DFT results

PBE+D3(BJ) gives iodine replacing sulfur (site 1 of 4) in hexagonal AlS (P63mc) (site fraction 1/24) (remark: doubtful) a total spin moment per cell of 0.371 μB and a largest on-site spin moment of 0.013 μB.
DFT-PBEsol predicts that phosphorus replacing carbon (next to 6 Hf) in monoclinic Hf2Ta3C5 (C2/m) (site fraction 1/15) has a unit-cell edge length a of 5.565 angstrom, a unit-cell parameter b of 3.213 angstrom, a lattice parameter c of 13.25 angstrom, an average of the 6 shortest interatomic distances from the doping site of 2.437 angstrom and a volumetric strain based on volume per atom of 2.709 %.
DFT-r2SCAN gives orthorhombic WTiO4 (Imm2) an average DOS within approximately ±0.2 eV of the Fermi level of 0.283 states/eV per atom.
PET-MAD-S 1.6 (machine-learned potential) predicts that Cs3KF4 (Pm-3m) has an elastic-constant Debye temperature TD of 191.3 K.
PET-OMat-S (machine-learned potential) predicts that a (10-10) slab of hexagonal Sn2CGe (P63mc) (thickness t = 10.1 Å) has a surface energy per unit area of 0.46 J m⁻².
DFT (LDA) gives a sheet of Hf4ZrSe10 (C2/m) (1 layer) (remark: doubtful) an effective mass of electrons of 0.36 m₀.
PBEsol0 predicts that a (010) slab of orthorhombic YSc2In2N5 (Imm2) (thickness t = 4.6 Å) has a CBM depth below vacuum of 2.19 eV.
SevenNet-l3i5 (machine-learned potential) gives lead replacing lithium in tetragonal KLiTe (P4/nmm) (biaxial ε∥ = +1.5% on (001), doping level 1/8) a substitution energy of 1.69 eV.